Calculated properties

crystal, method, remark, "E_th (thermochemical, 0 K) [eV]"
gas-phase ion-pair formation e⁻ + AlMe2(NH3) → AlMe2⁻ + NH3⁺ + e⁻, r2SCAN-D4//ωB97X-D3(BJ), not checked against measurements, 10.10